Calculated properties

| Formula | Symmetry | System | Functional | Isotropic hyperfine parameter a for ¹⁷O [MHz] | Electron–nuclear dipolar coupling constant T for ¹⁷O (A∥ = A_iso + 2T) [MHz] | C_Q(¹⁷O) [MHz] | N↑ − N↓ in the atom's Voronoi cell [electrons] |
|---|---|---|---|---|---|---|---|
| monoclinic HfO2 | P21/c | Lu on Hf's site next to Sn on Hf's site, charge 0, spin 1/2, about C1 symmetry, nucleus: O with 3 Hf at 2.15 to 2.21 Å and 1 O at 2.24 Å, with the most spin | PBEsol on HSE06 geometries | -33.5 | -70.1 | -6.64 | 0.448 |
| alpha-Al₂O₃ | R3̄c | Cd dopant on an Al site (CdAl), charge 0, spin 1/2, about C1 symmetry, nucleus: O with 3 Al at 1.81 to 1.93 Å and 1 Cd at 2.06 Å, 2.99 Å from the atom with the most spin | PBEsol on HSE06 geometries | -2.67 | -10.2 | 1.99 | 0.060 |